| Formula | Space group | System | Method | Electron-phonon coupling λ |
|---|---|---|---|---|
| N4 Sc2 Zr3 | C2/m, no. 12 | spin-orbit: if heavy | linear response in r2SCAN | 0.41 |
| Ho3Pt4 | R-3 | - | linear response in r2SCAN | 0.27 |
| Mo1 Zn3 | Pm3̄m, no. 221 | - | linear response in r2SCAN | 0.11 |
| Pd4 Y3 | R3̄, no. 148 | - | linear response in PBEsol | 0.24 |
| N1 O1 Ti6 | P3̄1c, no. 163 | - | linear response in r2SCAN | 0.53 |
| Ge3 Ho1 Ni1 | Cmmm, no. 65 | - | linear response in r2SCAN | 0.46 |
| permingeatite (Cu₃SbSe₄) | - | - | linear response in r2SCAN | 0.21 |
| Ag5 Ga5 Sr2 | Pmmm, no. 47 | - | linear response in PBEsol | 0.62 |